HSE06 on r2SCAN geometries run on low-density a-InGaZnO4 model with ρ = 5.53 g·cm⁻³, O atom (of a hydroxyl; neighbours Ga at 1.89 Å (which has 4 O), In at 2.16 Å (6 O); H at 1.010 Å; 1.01 Å from the defect) at interstitial H (charge -1; as a hydroxyl; nearest metals Ga at 2.3 Å, Zn at 2.6 Å, In at 2.8 Å, In at 2.8 Å and Zn at 2.9 Å) (remark: such values missed their lab check; a learned potential made the glass; it may ionize in a larger cell; metals trap two of the electrons, and in HSE06 such forms are almost never as stable as charge +1; includes a lasting rearrangement of the glass) finished: quadrupole coupling C_Q of ¹⁷O = 6.26 MHz, field-gradient asymmetry η = 0.35